With r2SCAN meta-GGA, we obtain for Mg2RuCd (Imm2) (at the lattice parameters of Mg2RuIn) a ρ(300 K) of 23 μΩ·cm.
With BLYP, we obtain for Sc2AlGaN4 (C2/m) ((001) in-plane biaxial strain of +2.4%) an elastic strain energy of 8.268 meV per atom and an average in-plane stress (tensile positive) of 4.690 GPa.